Simulation summary

Ca2IrGa (R3m) by r2SCAN+rVV10 -> second-order elastic constant C11 86.1 GPa, second-order elastic constant C12 60.9 GPa, second-order elastic constant C13 18.9 GPa, second-order elastic constant C33 25.5 GPa, second-order elastic constant C44 8.7 GPa, second-order elastic constant C14 3.9 GPa
Y3SbTe2 (P-3m1) by r2SCAN+rVV10 -> second-order elastic constant C11 111 GPa, second-order elastic constant C12 35.9 GPa, second-order elastic constant C13 54.1 GPa, second-order elastic constant C33 91.4 GPa, second-order elastic constant C44 56.0 GPa, second-order elastic constant C14 26.7 GPa
Tm2CoGe2 (C2/m) by r²SCAN -> second-order elastic constant C44 68.6 GPa, second-order elastic constant C55 63.0 GPa, second-order elastic constant C66 65.9 GPa, second-order elastic constant C15 -5.2 GPa, second-order elastic constant C25 10.3 GPa, second-order elastic constant C35 7.0 GPa
C16H11OCl (P1) by r2SCAN+rVV10 -> second-order elastic constant C44 6.5 GPa, second-order elastic constant C55 6.2 GPa, second-order elastic constant C66 2.4 GPa, second-order elastic constant C14 0.1 GPa, second-order elastic constant C15 -1.1 GPa, second-order elastic constant C16 -0.5 GPa
Sr3Au2In4 (C2/m) by r²SCAN -> second-order elastic constant C44 31.1 GPa, second-order elastic constant C55 24.2 GPa, second-order elastic constant C66 28.5 GPa, second-order elastic constant C15 -5.6 GPa, second-order elastic constant C25 -5.7 GPa, second-order elastic constant C35 -12.2 GPa
Cr3RhP4 (Pm) by r²SCAN -> second-order elastic constant C46 -6.0 GPa
Cu3SbF12 (Im-3m) by r²SCAN -> second-order elastic constant C11 188 GPa, second-order elastic constant C12 44.2 GPa, second-order elastic constant C44 20.2 GPa
AuScO3 (Cmmm) by r²SCAN -> second-order elastic constant C11 191 GPa, second-order elastic constant C12 137 GPa, second-order elastic constant C13 78.7 GPa, second-order elastic constant C22 277 GPa, second-order elastic constant C23 122 GPa, second-order elastic constant C33 338 GPa